Calculated properties

Task: estimate the PBEsol result for cubic H6KRuY [F-43m, No. 216] (remark: doubtful).
Answer: hole mass (harmonic mean over directions) 5.340 m_e

Q: What does PET-OMat-S (machine-learned potential) give for tetragonal HKRb2Te [P4/mmm, No. 123]?
A: The elastic constant C44 is 8.41 GPa, the Poisson's ratio (Hill average) is 0.227, the longitudinal speed of sound in a polycrystal is 2.837 km/s, the transverse speed of sound in a polycrystal is 1.687 km/s and the elastic Debye temperature is 170.3 K.

Task: estimate the PET-OMat-S (machine-learned potential) result for orthorhombic Fe6GeNi3Si2 [Imm2, No. 44].
Answer: bulk modulus 179 GPa

Task: estimate the PBEsol result for L12 TiAl3 [Pm-3m].
Answer: volume 15.4 Å³/atom

Task: estimate the PBEsol result for bixbyite In2O3 [Ia-3, No. 206] (+3% biaxial strain in the (111) plane, other dimensions held) (remark: doubtful).
Answer: mean electronic relative permittivity 5.267 and long-wavelength refractive index (mean over directions) 2.295
In the lab, unstrained In2O3 (Ia-3) shows an electronic permittivity of 4.08 (single crystal). In the lab, unstrained In2O3 (cubic, Tl2O3 type, Ia-3) shows a refractive index of 2.08 (at 589.3 nm).

Q: What does HSE06 give for Fe2NiPd [Cmmm] (on the lattice of Fe2PtPd)?
A: The computed band gap is 0.00 eV.

Q: What does SevenNet-l3i5 (machine-learned potential) give for cubic Al12Mn [Im-3, No. 204] (remark: without LO-TO splitting)?
A: The highest zone-center phonon is 323 cm-1.

Task: estimate the r²SCAN+rVV10 result for orthorhombic NiSbSn [Pmn2_1, No. 31].
Answer: formation energy -0.17 eV/atom